DFT results

Calculations on F-covered Ir(100) at a coverage of 13.6 F atoms/nm², starting from the clean surface (cell area 1.18 nm²) with r²SCAN+rVV10 yield an initial-state mean Bader charge of the surface iridium atoms that go on to bond 1 added F of -0.06 e, a mean net atomic charge (Bader) after modification, surface Ir with 1 added F neighbors of 0.44 e, a mean Ir–Ir back-bond length before modification, for back bonds that stay intact, surface Ir bonded to 1 of the added F of 2.673 Å and a dbb(Ir–Ir), mean over intact back bonds, after modification, surface Ir bonded to 1 added F of 2.681 Å. With r²SCAN+rVV10, we obtain for initially bare 4H-SiC(11-20) slab + 1.9 Br nm⁻² (cell area 1.07 nm²) an initial-state mean Bader charge of the surface silicon atoms that go on to bond 1 added Br of 2.76 e, a mean net atomic charge (Bader) after modification, surface Si with 1 added Br neighbors of 2.87 e, a mean Si–C back-bond length before modification, for back bonds that stay intact, surface Si bonded to 1 of the added Br of 1.796 Å and a final mean length of surviving Si–C back bonds at surface Si coordinated by 1 added Br of 1.871 Å. With r²SCAN+rVV10, we obtain for a rearranged form of amorphous Si3N4 with F and NH, after adsorbing 1.7 HF per nm² (1.16 nm² cell) (remark: a rebuilt layer, which a real surface needn't reach; one patch of a glass that a learned potential made) an initial-state mean Bader charge of the surface silicon atoms that go on to bond 1 added F of 3.23 e, a mean net atomic charge (Bader) after modification, surface Si with 1 added F neighbors of 3.28 e, a mean Si–N back-bond length before modification, for back bonds that stay intact, surface Si bonded to 1 of the added F of 1.722 Å and a final mean length of surviving Si–N back bonds at surface Si coordinated by 1 added F of 1.722 Å. Calculations on OH/H-terminated AlN(10-10) (OH on every top Al, H on every top N) with 6.5 HCl nm⁻² adsorbed (cell area 0.93 nm²) with r²SCAN+rVV10 (remark: a rebuilt layer, which a real surface needn't reach; the starting surface has a lower form) yield an initial mean Bader charge on lifted surface Al with 2 bonds to added Cl of 2.52 e, a mean Bader charge of lifted surface Al bonded to 2 Cl from the added atoms, after modification of 2.50 e, a mean d(Al–N) of intact back bonds before modification (lifted surface Al bearing 2 added Cl) of 1.896 Å and a mean d(Al–N) of intact back bonds after modification (lifted surface Al bearing 2 added Cl) of 1.877 Å.